Formula	Case	Theory	Remark	IAO-derived net atomic charge q(C) in the ground state [e]
SiO2/4H-SiC(1-100) interface	C atom (bonded to 4 Si at 1.84 to 1.89 Å; 1.9 Å from the defect's centre; 0.3 Å into the 4H-SiC from the interface) at a Si dangling bond (backed by three C) (charge 0; spin moment 1 μB; 0.3 Å into the 4H-SiC from the interface) in a stack	HSE06 hybrid DFT	one small model of the interface	-1.11